First-principles data

Ba2PtPdGa6 [R-3m], (11-20) surface, 13.1 Å film / r²SCAN (remark: doubtful: the cells may differ in a second way, such as a distortion that only some of them made, so their differences needn't come from the stated change) / density of states within about 0.2 eV of the Fermi level 0.305 states/eV per atom
BaCo2Ga9 [P6/mmm], neutral Ga vacancy (2-fold site), 24-atom cell / r²SCAN+SOC / density of states within about 0.4 eV of the Fermi level 0.406 states/eV per atom